First-principles data

With r2SCAN meta-GGA, we obtain for Y2Pd4Ga3Sn (P-4m2) a Bader volume averaged over Y sites of 16.3 Å^3, a Bader volume averaged over Pd sites of 21.9 Å^3, a Bader volume averaged over Ga sites of 16.2 Å^3 and a Bader volume averaged over Sn sites of 20.9 Å^3.
Calculations on MgGa (P4/mmm) with r2SCAN meta-GGA yield a Bader volume averaged over Mg sites of 6.7 Å^3 and a Bader volume averaged over Ga sites of 30.1 Å^3.
Calculations on CaCo4P2 (P42/mnm) with r2SCAN meta-GGA yield a Bader volume averaged over Ca sites of 11.3 Å^3, a Bader volume averaged over Co sites of 11.3 Å^3 and a Bader volume averaged over P sites of 16.1 Å^3.
With r2SCAN+U, we obtain for Fe3F8·2H2O (P-1) a Bader volume averaged over Fe sites of 8.0 Å^3, a Bader volume averaged over O sites of 18.4 Å^3, a Bader volume averaged over H sites of 1.8 Å^3 and a Bader volume averaged over F sites of 14.6 Å^3.
Calculations on Ca2Pt2In3Ga (Cm) with r2SCAN meta-GGA yield a Bader volume averaged over Ca sites of 14.1 Å^3, a Bader volume averaged over Pt sites of 27.5 Å^3, a Bader volume averaged over In sites of 24.0 Å^3 and a Bader volume averaged over Ga sites of 19.0 Å^3.
Calculations on In5Ga2Sn5 (C2/m) with r2SCAN meta-GGA yield a Bader volume averaged over In sites of 25.0 Å^3, a Bader volume averaged over Ga sites of 21.5 Å^3 and a Bader volume averaged over Sn sites of 27.9 Å^3.
With r2SCAN+rVV10, we obtain for C6H22N2O6P2 (P21/c) a Bader volume averaged over C sites of 8.0 Å^3, a Bader volume averaged over H sites of 5.1 Å^3, a Bader volume averaged over P sites of 3.8 Å^3, a Bader volume averaged over O sites of 18.3 Å^3 and a Bader volume averaged over N sites of 13.1 Å^3.
With r2SCAN meta-GGA, we obtain for LaAuIn (P-62m) a Bader volume averaged over La sites of 23.0 Å^3, a Bader volume averaged over Au sites of 28.9 Å^3 and a Bader volume averaged over In sites of 24.4 Å^3.
Calculations on Ag2NiCr2Se6 (C2/m) with r2SCAN meta-GGA yield a Bader volume averaged over Ag sites of 19.6 Å^3, a Bader volume averaged over Ni sites of 10.5 Å^3, a Bader volume averaged over Cr sites of 10.7 Å^3 and a Bader volume averaged over Se sites of 25.7 Å^3.
With r2SCAN+U, we obtain for CoTeO3 (Pnma) a Bader volume averaged over Co sites of 9.6 Å^3, a Bader volume averaged over Te sites of 14.6 Å^3 and a Bader volume averaged over O sites of 12.2 Å^3.
Calculations on TaFeCoGa (F-43m) with r2SCAN meta-GGA yield a Bader volume averaged over Ta sites of 13.7 Å^3, a Bader volume averaged over Fe sites of 12.7 Å^3, a Bader volume averaged over Co sites of 12.8 Å^3 and a Bader volume averaged over Ga sites of 12.8 Å^3.
Calculations on SrPtGa2Si (Imm2) with r2SCAN meta-GGA yield a Bader volume averaged over Sr sites of 17.8 Å^3, a Bader volume averaged over Pt sites of 25.2 Å^3, a Bader volume averaged over Ga sites of 17.5 Å^3 and a Bader volume averaged over Si sites of 18.5 Å^3.
Calculations on Rh4GaGe3 (R3) with r2SCAN meta-GGA yield a Bader volume averaged over Rh sites of 15.8 Å^3, a Bader volume averaged over Ga sites of 11.6 Å^3 and a Bader volume averaged over Ge sites of 13.1 Å^3.
Calculations on C4H2Cl2N4O3 (P21/c) with r2SCAN+rVV10 yield a Bader volume averaged over C sites of 7.4 Å^3, a Bader volume averaged over H sites of 2.3 Å^3, a Bader volume averaged over O sites of 14.4 Å^3, a Bader volume averaged over N sites of 13.7 Å^3 and a Bader volume averaged over Cl sites of 28.2 Å^3.
With r2SCAN meta-GGA, we obtain for Y2Nb4Al3N3 (C2/c) a Bader volume averaged over Y sites of 14.8 Å^3, a Bader volume averaged over Nb sites of 15.7 Å^3, a Bader volume averaged over Al sites of 20.5 Å^3 and a Bader volume averaged over N sites of 11.3 Å^3.
Calculations on PdP2O6 (C2/c) with r2SCAN meta-GGA yield a Bader volume averaged over Pd sites of 20.9 Å^3, a Bader volume averaged over P sites of 2.9 Å^3 and a Bader volume averaged over O sites of 15.8 Å^3.